DFT results

Task: estimate the GGA-PBEsol result for Zr2MoGe2 (P4/mbm).
Answer: compression modulus 166 GPa

Task: estimate the GW (G0W0@PBEsol) result for SrAg2F8 (I422).
Answer: calculated band gap 5.1 eV

Task: estimate the GGA-PBEsol result for A15 Nb3Si (Pm-3n).
Answer: electronic density of states near the Fermi level (within about 0.2 eV) 1.304 states/eV per atom

Task: estimate the r²SCAN result for Mg3Cu2O5 (Immm).
Answer: density 4.670 g/cm³, nearest-neighbor distance averaged over all atoms 1.936 angstrom, length of lattice vector a 2.883 angstrom, cell length b 3.687 angstrom, c-axis lattice parameter 18.73 angstrom and Mg-site bond distance averaged over the first neighbor shell 2.298 angstrom

Task: estimate the rigid-ion Morse (force field) result for Sr6SnO8 (Fm-3m) (remark: without LO-TO splitting).
Answer: ω_max(Γ) 614 cm^-1

Task: estimate the MN12-L result for gallium(III) sulfide (Cm) (remark: doubtful).
Answer: harmonic average of the effective mass of holes over crystal directions 1.174 m_0

Q: What does WC give for V4W (I4/m)?
A: The electronic density of states near the Fermi level (within about 0.2 eV) is 1.401 states/eV per atom.

Task: estimate the DFT-LDA result for PbTi3O7 (P2_1/m) (under uniaxial strain of +3% in the [010] direction, other dimensions fixed).
Answer: calculated minimum direct energy gap 2.389 eV

Task: estimate the GLLB-SC result for NaLiGeTeO6 (R3) (ε_biax = +2% in the (0001) plane).
Answer: calculated band gap 5.6 eV

Q: What does r²SCAN give for Ta5Sn3 (I4/mcm)?
A: The calculated band gap is 0.0 eV.

Task: estimate the MVS result for FeCo2Ga3 (P4/mmm) (ε_biax = +1% in the (001) plane) (remark: doubtful: the cells may be in different spin or electronic states, so their differences needn't come from the stated change).
Answer: electronic density of states near the Fermi level (within about 0.2 eV) 0.767 states/eV per atom, spin polarization P close to the Fermi level -33.73 % and maximum site-projected spin moment 2.269 Bohr magnetons

Q: What does r2SCAN+D3(BJ) give for C6H11AuCl2S3 (P2_12_12_1) (-1% strain applied along the [001] axis)?
A: The effective mass of electrons is 2.16 m_0.

Q: What does r²SCAN give for In4Al2P3As3 (P3m1)?
A: The effective mass of electrons is 0.09 m_0.

Task: estimate the HSE result for PbMgSn2S4 (Cmmm).
Answer: V/N 23 Å3/atom

Task: estimate the r²SCAN result for In3Al2P3Sb2 (Imm2) (+0.5% strain applied along the [100] axis).
Answer: effective mass of electrons 0.11 m_0

Q: What does MS0 give for Fe7Sn (I4/mmm)?
A: The electronic density of states near the Fermi level (within about 0.2 eV) is 0.578 states/eV per atom, the spin polarization P close to the Fermi level is -25.06 % and the maximum site-projected spin moment is 2.583 Bohr magnetons.

Task: estimate the r²SCAN result for TlInBiH (P3m1) (remark: doubtful: it includes the strain energy of another functional's geometry).
Answer: enthalpy of formation 0.1 eV/atom

Task: estimate the PET-OMAD-S (machine-learned potential) result for Sc4Ir2Mg (R-3m).
Answer: enthalpy of formation -0.6 eV/atom

Q: What does LAK give for YSc2SnC (P4/mmm)?
A: The calculated band gap is 0.0 eV.

Q: What does TASK give for silicon disulfide (I4/mcm)?
A: The harmonic average of the effective mass of holes over crystal directions is 2.105 m_0.

Task: estimate the HSE result for CdZnSSe (P63mc).
Answer: enthalpy of formation -0.8 eV/atom

Q: What does HSE give for Dy3Li3Si2Ge (P-62m) (lattice fixed to that of Dy3Ag3Si2Ge)?
A: The calculated band gap is 0.0 eV.

Q: What does PET-OMAD-S (machine-learned potential) give for Sr3SiO (Pnma) (+2.25% shear strain between [010] and [001])?
A: The E(ε) − E(0) is 1.479 meV atom⁻¹ and the tangential stress is 0.806 GPa.

Task: estimate the HSE result for Pb6SiO8 (F-43m).
Answer: density 7.634 g/cm³, nearest-neighbor distance averaged over all atoms 1.995 angstrom, length of lattice vector a 10.68 angstrom and Pb-site bond length averaged over the 2 nearest neighbours 2.166 angstrom